Computed values

TiSi2 (Fddd), C54 structure, axes b < a < c, in compression along [100], other stresses relaxed by r2SCAN meta-GGA → Si–Si distance for the most elongated neighbor pair under 10% compressive strain 2.523 angstrom